DFT results

Sc₂NbN₃ (I4/mmm), (1 1 0) face; DFT-r2SCAN; work function: 2.30 eV
Sr3MoO6 (R-3); r²SCAN+U; density: 4.74 g/cm³; energy above competing phases: 27 meV/atom